* D019 AlLa₃, dilute limit of Ca doping: r²SCAN enthalpy of solution of Ca substituting for Al 0.85 eV, Al-site substitutional solution enthalpy of Ca at solute saturation 0.85 eV, Ca_Al defect relaxation volume ΔV_rel 25.8 Å³